DFT results

Rb2BaZn3F12 (space group No. 166) by r2SCAN => mean Bader charge (Rb) 0.93 e, mean Bader charge (Ba) 1.74 e, mean Bader charge (Zn) 1.67 e, mean Bader charge (F) -0.72 e